Q: What does ωB97X-D3(BJ) give for gaseous GeFBr3⁺ (doublet, cation of: tribromofluorogermane)?
A: The internuclear separation R(Ge–F) is 1.689 Å, the shortest centre–ligand Ge–Br bond distance is 2.194 Å, the maximum centre-to-ligand Ge–Br distance is 2.312 Å, the minimum Br-Ge-Br angle is 78 °, the ∠(Br–Ge–Br)_max is 119 ° and the smallest angle subtended at germanium by its bromine and fluorine neighbours is 110 °.

Task: estimate the ωB97X-D3(BJ) result for gaseous GeF⁺ (singlet, cation of: fluorogermylidyne radical).
Answer: internuclear separation R(Ge–F) 1.678 Å